First-principles data

gas-phase reaction MoOCl3 + HI → MoOCl2I + HCl / PBE0-D3(BJ)//ωB97X-D3(BJ) (remark: the same calculation in ωB97M-V missed its lab check on activation energies; the saddle lies below the separated products) / activation enthalpy at 298 K (from separated reactants, doublet path): -19.1 kJ/mol